Calculated properties

Q: What does r2SCAN+SOC give for C16H8Cl2Cu2N4O2 (space group No. 2) (remark: The undoped crystal's own electrons and holes change the coefficient by 10 μV/K or more up to 10¹⁹ per cm³ at 300 K, up to 10²⁰ at 600 K and up to 10²¹ at 900 K, and the second set's often at heavier doping and lower temperature too. Those values hang on the gap, and on giving electrons and holes the same relaxation time. r2SCAN usually makes a gap too narrow. HSE06 gives these bands a gap of 0.80 eV; The holes are so heavy that they may hop rather than move in bands, which the calculation assumes)?
A: The undoped thermopower S at 300 K with relaxation time inversely proportional to the DOS is -17 μV/K.

Q: What does r2SCAN with HSE06 band edges give for a Ca-for-Na substitution in Na4AgF5 (space group No. 71) (4i, frac. coords. 0 0 0.2, growth conditions minimizing the defect's E_form) (remark: further charges may be stable)?
A: The charge-state +1 formation energy (EF at the VB maximum) is 0.26 eV.

Q: What does r2SCAN+SOC give for mobile electrons in Sn3SeS3 (space group No. 11) (remark: The undoped crystal's own electrons and holes change the coefficient by 10 μV/K or more up to 10¹⁹ per cm³ at 300 K, up to 10²⁰ at 600 K and up to 10²⁰ at 900 K, and the second set's often at heavier doping and lower temperature too. Those values, of which some even have their sign reversed, hang on the overlap, and on giving electrons and holes the same relaxation time. r2SCAN can close a real gap. HSE06 gives these bands a gap of 0.20 eV)?
A: The thermopower S with 1e+19 carriers/cm³ at 600 K is -9 μV/K.

Q: What does DFT (r2SCAN) give for CrCoPt2 (space group No. 139)?
A: The ηQ(Co) is 0.87.